Calculated properties

* am-InGaZnO4, In atom (bonded to 5 O; to 6 O without the defect; 2.50 Å from the defect) at an O vacancy holding two H (charge +2; as one H on metal and a hydroxyl; the missing O was bonded to 3 In and 1 Zn; nearest metals Zn at 1.7 Å, In at 2.2 Å, In at 2.3 Å, In at 2.5 Å and Zn at 3.0 Å): DFT (r2SCAN) (remark: not checked against measurements; a learned potential made the glass; without the cell's charged background, about 0.2 eV higher per unit of positive charge; with the core hole its sign may differ) initial-state In 1s binding-energy shift (relative to its element's mean in the defect-free film) 0.30 eV, initial-state In 1s binding-energy shift (relative to the same atom without the defect) 0.27 eV